Calculated properties

1. Pt9In2Sb (No. 123): r²SCAN plasma energy ħω_p 2.53 eV, Fermi velocity v_F (rms) 2.90 ×10⁵ m/s, bulk resistivity × electron mean free path 23.7 ×10⁻¹⁶ Ω m², min. plasma freq. 2.50 eV, maximum plasma frequency 2.55 eV, product of resistivity and electron mean free path along the most favourable axis 23.2 ×10⁻¹⁶ Ω m²
2. La5RhSn2 (No. 55): r²SCAN plasma energy ħω_p 1.83 eV, Fermi velocity v_F (rms) 2.22 ×10⁵ m/s, bulk resistivity × electron mean free path 35.0 ×10⁻¹⁶ Ω m², min. plasma freq. 1.45 eV, maximum plasma frequency 2.09 eV, product of resistivity and electron mean free path along the most favourable axis 28.4 ×10⁻¹⁶ Ω m²
3. MgHfIrPt (I-4m2): r²SCAN plasma energy ħω_p 5.25 eV, Fermi velocity v_F (rms) 8.75 ×10⁵ m/s, bulk resistivity × electron mean free path 15.8 ×10⁻¹⁶ Ω m², min. plasma freq. 2.18 eV, maximum plasma frequency 8.56 eV, product of resistivity and electron mean free path along the most favourable axis 6.07 ×10⁻¹⁶ Ω m²
4. Ba6PtAu2In (No. 146): r²SCAN plasma energy ħω_p 1.49 eV, Fermi velocity v_F (rms) 2.39 ×10⁵ m/s, bulk resistivity × electron mean free path 55.4 ×10⁻¹⁶ Ω m², min. plasma freq. 1.49 eV, maximum plasma frequency 1.50 eV, product of resistivity and electron mean free path along the most favourable axis 53.3 ×10⁻¹⁶ Ω m²
5. VCo4Ni2 (No. 1): r²SCAN plasma energy ħω_p 2.70 eV, Fermi velocity v_F (rms) 1.88 ×10⁵ m/s, bulk resistivity × electron mean free path 15.6 ×10⁻¹⁶ Ω m², min. plasma freq. 2.44 eV, maximum plasma frequency 3.08 eV, product of resistivity and electron mean free path along the most favourable axis 12.7 ×10⁻¹⁶ Ω m²
6. HfCu2Al5 (I4/mmm): r²SCAN plasma energy ħω_p 5.45 eV, Fermi velocity v_F (rms) 8.04 ×10⁵ m/s, bulk resistivity × electron mean free path 14.6 ×10⁻¹⁶ Ω m², min. plasma freq. 3.90 eV, maximum plasma frequency 6.08 eV, product of resistivity and electron mean free path along the most favourable axis 12.2 ×10⁻¹⁶ Ω m²
7. Y3RuAu2 (No. 123): r²SCAN plasma energy ħω_p 4.91 eV, Fermi velocity v_F (rms) 6.15 ×10⁵ m/s, bulk resistivity × electron mean free path 13.1 ×10⁻¹⁶ Ω m², min. plasma freq. 4.83 eV, maximum plasma frequency 5.07 eV, product of resistivity and electron mean free path along the most favourable axis 12.5 ×10⁻¹⁶ Ω m²
8. Sr2Zn2In3 (No. 63): r²SCAN plasma energy ħω_p 3.17 eV, Fermi velocity v_F (rms) 4.36 ×10⁵ m/s, bulk resistivity × electron mean free path 23.6 ×10⁻¹⁶ Ω m², min. plasma freq. 2.63 eV, maximum plasma frequency 3.78 eV, product of resistivity and electron mean free path along the most favourable axis 16.7 ×10⁻¹⁶ Ω m²
9. Zr4NS5 (No. 12): r²SCAN plasma energy ħω_p 2.50 eV, Fermi velocity v_F (rms) 4.18 ×10⁵ m/s, bulk resistivity × electron mean free path 34.9 ×10⁻¹⁶ Ω m², min. plasma freq. 1.28 eV, maximum plasma frequency 3.64 eV, product of resistivity and electron mean free path along the most favourable axis 17.1 ×10⁻¹⁶ Ω m²
10. YMn2Si (R3m): r²SCAN plasma energy ħω_p 1.68 eV, Fermi velocity v_F (rms) 2.11 ×10⁵ m/s, bulk resistivity × electron mean free path 40.7 ×10⁻¹⁶ Ω m², min. plasma freq. 1.05 eV, maximum plasma frequency 1.92 eV, product of resistivity and electron mean free path along the most favourable axis 30.2 ×10⁻¹⁶ Ω m²
11. Sc4CSe3 (No. 139): r²SCAN plasma energy ħω_p 3.74 eV, Fermi velocity v_F (rms) 4.67 ×10⁵ m/s, bulk resistivity × electron mean free path 17.7 ×10⁻¹⁶ Ω m², min. plasma freq. 2.76 eV, maximum plasma frequency 4.14 eV, product of resistivity and electron mean free path along the most favourable axis 15.1 ×10⁻¹⁶ Ω m²
12. TaRh5Zn4 (No. 123): r²SCAN plasma energy ħω_p 4.09 eV, Fermi velocity v_F (rms) 4.87 ×10⁵ m/s, bulk resistivity × electron mean free path 15.0 ×10⁻¹⁶ Ω m², min. plasma freq. 3.37 eV, maximum plasma frequency 4.41 eV, product of resistivity and electron mean free path along the most favourable axis 12.7 ×10⁻¹⁶ Ω m²
13. CaY2Au4Al (No. 166): r²SCAN plasma energy ħω_p 3.68 eV, Fermi velocity v_F (rms) 4.86 ×10⁵ m/s, bulk resistivity × electron mean free path 19.8 ×10⁻¹⁶ Ω m², min. plasma freq. 3.63 eV, maximum plasma frequency 3.79 eV, product of resistivity and electron mean free path along the most favourable axis 18.6 ×10⁻¹⁶ Ω m²
14. NbWCrMn (F-43m): r²SCAN plasma energy ħω_p 3.82 eV, Fermi velocity v_F (rms) 4.47 ×10⁵ m/s, bulk resistivity × electron mean free path 16.7 ×10⁻¹⁶ Ω m²
15. Ca3Pd9GeB2 (No. 164): r²SCAN plasma energy ħω_p 3.16 eV, Fermi velocity v_F (rms) 4.33 ×10⁵ m/s, bulk resistivity × electron mean free path 23.0 ×10⁻¹⁶ Ω m², min. plasma freq. 3.04 eV, maximum plasma frequency 3.39 eV, product of resistivity and electron mean free path along the most favourable axis 19.3 ×10⁻¹⁶ Ω m²
16. Ag4Se2S (No. 12): r²SCAN plasma energy ħω_p 1.53 eV, Fermi velocity v_F (rms) 3.54 ×10⁵ m/s, bulk resistivity × electron mean free path 80.2 ×10⁻¹⁶ Ω m², min. plasma freq. 0.89 eV, maximum plasma frequency 1.84 eV, product of resistivity and electron mean free path along the most favourable axis 58.3 ×10⁻¹⁶ Ω m²